Calculated properties

When C₂₀H₂₃N₃O₇ [P1] is calculated with r2SCAN+rVV10, the distance between the nearest hydrogen and oxygen atoms is 0.98 Å, the distance between the nearest hydrogen and nitrogen atoms is 1.02 Å, the distance between the nearest carbon and hydrogen atoms is 1.08 Å, the distance between the nearest carbon and oxygen atoms is 1.22 Å, the distance between the nearest carbon and nitrogen atoms is 1.33 Å and the NN C–C separation is 1.38 Å.